First-principles data

We ran HSE06 on r2SCAN+rVV10 geometries on Ca-doped polar orthorhombic Hf₀.₅Zr₀.₅O₂ (Pca2₁) with Ca on 6.25% of cation sites and charge-compensating vacancies on 3.12% of O sites (uniform cation-plane-crossing switching path through Pbcm (oxygen crosses), (111) film, ε_biax = -2%, one quasirandom Hf₁₅Zr₁₅Ca₂O₆₂ cell) and found that its calculated band gap (at the transition state) is 5.01 eV. When wurtzite AlN with 8.33% Mg and 8.33% Si on the cation sublattice (biaxially strained (-3%) (0001) film, single Al₄₀Mg₄Si₄N₄₈ SQS, coherent polarization reversal through the layered hexagonal phase) is calculated with HSE06 on r2SCAN+rVV10 geometries, the calculated band gap (at the transition state) is 4.70 eV. We ran HSE06 on r2SCAN+rVV10 geometries on Hf₀.₇₅Zr₀.₂₅O₂:Si (Pca2₁, Si on 6.25% of cation sites) (zero external stress, single Hf₂₃Zr₇Si₂O₆₄ SQS cell, concerted ferroelectric switching by O migration across the cation layers via Pbcm) and found that its calculated band gap (at the transition state) is 5.64 eV. When monoclinic (P21/c) Hf0.75Zr0.25O2 with Ge on 6.25% of the cation sites (stress-free, one quasi-random Hf23Zr7Ge2O64 cell) is calculated with r2SCAN+rVV10 (remark: not checked against measurements), the calculated band gap (counting any defect levels) is 4.17 eV. We ran HSE06 on r2SCAN+rVV10 geometries on Y-doped polar orthorhombic Hf₀.₅Zr₀.₅O₂ (Pca2₁) with Y on 12.5% of cation sites and charge-compensating vacancies on 3.12% of O sites (εxx = εyy = +2% referred to the polar phase's (001) plane, this phase's own lowest-energy orientation, one SQS realization, Hf₁₄Zr₁₄Y₄O₆₂) (remark: not checked against measurements) and found that its calculated band gap (counting any defect levels) is 5.30 eV. When wurtzite GaN with 16.7% Li and 16.7% Nb on the cation sublattice (0 GPa, Ga₃₂Li₈Nb₈N₄₈ quasirandom supercell, single configuration) is calculated with HSE06 on r2SCAN+rVV10 geometries (remark: this method missed its lab check), the calculated band gap (counting any defect levels) is 1.00 eV. When beryllium and silicon co-doped AlN, hexagonal BN-like polymorph with planarity enforced, 4.17% and 4.17% of cation sites respectively (0 GPa, Al₄₄Be₂Si₂N₄₈ quasirandom supercell, single configuration) is calculated with HSE06 on r2SCAN+rVV10 geometries (remark: this method missed its lab check), the calculated band gap (counting any defect levels) is 4.63 eV. We ran DFT (LDA) on a parallel heterobilayer of CdCl₂ on SnSe₂ with AbC AbC stacking (stacking sequence read from the bottom up, capital letters denote anions, lattice-matched by strain) (remark: not checked against measurements) and found that its calculated band gap is 0.70 eV. When polar Pca2₁ ZrO₂ with cation-site fractions of 6.25% Y and 6.25% V (0 GPa, one Zr₂₈Y₂V₂O₆₄ quasirandom supercell, spatially uniform +P to −P switching, tetragonal pathway) is calculated with HSE06 on r2SCAN+rVV10 geometries, the calculated band gap (at the transition state) is 3.59 eV. We ran HSE06 on r2SCAN+rVV10 geometries on antipolar orthorhombic Pbca HfO₂ with a tin cation fraction of 6.25% (εxx = εyy = +2% referred to the polar phase's (001) plane, this phase's own lowest-energy orientation, one SQS realization, Hf₃₀Sn₂O₆₄) (remark: not checked against measurements) and found that its calculated band gap (counting any defect levels) is 5.50 eV. When polar Pca2₁ ZrO₂ with cation-site fractions of 6.25% La and 3.12% W (zero stress, single Zr₂₉La₂WO₆₄ SQS cell, homogeneous polarization switching with polar and spacer layers interchanged) is calculated with HSE06 on r2SCAN+rVV10 geometries, the calculated band gap (at the transition state) is 4.19 eV. We ran HSE06 on r2SCAN+rVV10 geometries on polar Pca2₁ ZrO₂ with cation-site fractions of 6.25% Ba and 12.5% Ta (0 GPa, one Zr₂₆Ta₄Ba₂O₆₄ quasirandom supercell, spatially uniform +P to −P switching, tetragonal pathway) and found that its calculated band gap (at the transition state) is 4.89 eV. When wurtzite AlN with 4.17% Be and 4.17% Sn on the cation sublattice (0 GPa, Al₄₄Be₂Sn₂N₄₈ quasirandom supercell, single configuration) is calculated with HSE06 on r2SCAN+rVV10 geometries (remark: this method missed its lab check), the calculated band gap (counting any defect levels) is 4.80 eV. When polar orthorhombic (Pca21) ZrO2 with Sc on 12.5% of the cation sites and Mo on 6.25% of the cation sites (stress-free, one quasi-random Zr26Sc4Mo2O64 cell, uniform polarization reversal with oxygen crossing the cation planes, through Pbcm) is calculated with HSE06 on r2SCAN+rVV10 geometries, the calculated band gap (at the transition state) is 2.51 eV. When ZrO₂:Ti (Pca2₁, Ti on 12.5% of cation sites) (film orientation (001), biaxial strain 0%, one Zr₂₈Ti₄O₆₄ SQS, switching path: uniform, polar ↔ spacer layer swap) is calculated with HSE06 on r2SCAN+rVV10 geometries, the calculated band gap (at the transition state) is 4.80 eV. We ran HSE06 on r2SCAN+rVV10 geometries on zinc blende ZnO with Na on 4.17% of the cation sites and In on 4.17% of the cation sites (stress-free, one quasi-random Zn44Na2In2O48 cell) (remark: this method missed its lab check) and found that its calculated band gap (counting any defect levels) is 1.84 eV. When polar orthorhombic (Pca21) ZrO₂ with N on 3.12% of the anion sites and Cl on 3.12% of the anion sites (stress-free Zr₃₂O₆₀N₂Cl₂ supercell, uniform ferroelectric switching through the tetragonal phase) is calculated with HSE06 on r2SCAN+rVV10 geometries, the calculated band gap (at the transition state) is 4.94 eV. When the AbbA CbbC-stacked GaSe-type Ga₂SeTe bilayer, upper layer Se-Ga-Ga-Te and lower layer Te-Ga-Ga-Se from the bottom (stacking listed bottom to top, anions in uppercase) is calculated with HSE06 on r2SCAN+rVV10 geometries (remark: not checked against measurements), the calculated band gap is 1.77 eV. When non-polar orthorhombic (Pbcn) HfO2 with Y on 9.38% of the cation sites and V on 9.38% of the cation sites (stress-free, one quasi-random Hf26Y3V3O64 cell) is calculated with DFT-PBEsol (remark: not checked against measurements), the calculated band gap (counting any defect levels) is 2.23 eV. When gallium and gadolinium co-doped AlN, hexagonal BN-like polymorph with planarity enforced, 8.33% and 8.33% of cation sites respectively (0 GPa, Al₄₀Ga₄Gd₄N₄₈ quasirandom supercell, single configuration) is calculated with HSE06 on r2SCAN+rVV10 geometries (remark: this method missed its lab check; 4f levels left out), the calculated band gap (counting any defect levels) is 3.81 eV. We ran DFT-PBEsol on orthorhombic antipolar ZrO₂ (space group No. 61, Pbca) containing lanthanum on 6.25% of its cation sites and charge-balancing oxygen vacancies on 1.56% of its O sites (εxx = εyy = -2% referred to the polar phase's (001) plane, this phase's own lowest-energy orientation, one SQS realization, Zr₃₀La₂O₆₃) (remark: not checked against measurements) and found that its calculated band gap (counting any defect levels) is 3.52 eV. We ran HSE06 on r2SCAN+rVV10 geometries on wurtzite ZnO with 4.17% Li and 4.17% Al on the cation sublattice (0 GPa, Zn₄₄Li₂Al₂O₄₈ quasirandom supercell, single configuration) (remark: this method missed its lab check) and found that its calculated band gap (counting any defect levels) is 2.61 eV. We ran HSE06 on r2SCAN+rVV10 geometries on zinc blende Zn0.67Mg0.33O with Ce on 2.08% of the cation sites and compensating vacancies on 2.08% of the cation sites (stress-free, one quasi-random Zn30Mg16CeO48 cell) (remark: this method missed its lab check) and found that its calculated band gap (counting any defect levels) is 2.96 eV. We ran DD-PBE0 on r2SCAN+rVV10 geometries on a Ruddlesden-Popper Sr₅Ti₄O₁₃ supercell (2 f.u.) in which Zr replaces 1 of the Ti atoms (fully relaxed, space group C2) (remark: not checked against measurements) and found that its calculated band gap is 3.45 eV. We ran HSE06 on r2SCAN+rVV10 geometries on Zn-doped polar orthorhombic Hf₀.₅Zr₀.₅O₂ (Pca2₁) with Zn on 3.12% of cation sites and charge-compensating vacancies on 1.56% of O sites (εxx = εyy = +2% referred to the polar phase's (001) plane, this phase's own lowest-energy orientation, one SQS realization, Zr₁₆Hf₁₅ZnO₆₃) (remark: not checked against measurements) and found that its calculated band gap (counting any defect levels) is 5.15 eV. When monoclinic P21/c ZrO₂ doped with 6.25% Sn on the cation sites (εxx = εyy = 0% referred to the polar phase's (001) plane, this phase's own lowest-energy orientation, one SQS realization, Zr₃₀Sn₂O₆₄) is calculated with HSE06 on r2SCAN+rVV10 geometries (remark: not checked against measurements), the calculated band gap (counting any defect levels) is 5.14 eV. We ran HSE06 on r2SCAN+rVV10 geometries on layered hexagonal (held flat) Zn0.67Mg0.33O with Na on 8.33% of the cation sites and compensating vacancies on 4.17% of the O sites (stress-free, one quasi-random Zn28Mg16Na4O46 cell) (remark: this method missed its lab check) and found that its calculated band gap (counting any defect levels) is 2.31 eV. When TiO₂ (anatase, 12 f.u.) with Ti partially replaced by 2 Zn and 4 Sb (lowest arrangement found, stress-free, space group Cc) is calculated with DFT-PBEsol (remark: not checked against measurements), the calculated band gap is 2.79 eV. We ran DFT (LDA) on polar Pca2₁ ZrO₂ with cation-site fractions of 6.25% La and 6.25% Nb (εxx = εyy = -2% referred to the polar phase's (001) plane, this phase's own lowest-energy orientation, one SQS realization, Zr₂₈La₂Nb₂O₆₄) (remark: not checked against measurements) and found that its calculated band gap (counting any defect levels) is 3.12 eV. We ran HSE06 on r2SCAN+rVV10 geometries on Hf₀.₅Zr₀.₅O₂, tetragonal, S.G. P42/nmc, cation sites 12.5% Sc and 6.25% Mo (0 GPa, Hf₁₃Zr₁₃Sc₄Mo₂O₆₄ quasirandom supercell, single configuration) (remark: not checked against measurements) and found that its calculated band gap (counting any defect levels) is 3.58 eV. When rock salt AlN with Zn on 4.17% of the cation sites and Sn on 4.17% of the cation sites (stress-free, one quasi-random Al44Zn2Sn2N48 cell) is calculated with r2SCAN+rVV10 (remark: the same calculation in HSE06 missed its lab check), the calculated band gap (counting any defect levels) is 4.09 eV. When layered hexagonal (held flat) AlN with Zn on 16.7% of the cation sites and Zr on 16.7% of the cation sites (clamped to the wurtzite phase's (0001) plane at +2% biaxial strain, one quasi-random Al32Zn8Zr8N48 cell) is calculated with HSE06 on r2SCAN+rVV10 geometries (remark: this method missed its lab check), the calculated band gap (counting any defect levels) is 1.71 eV.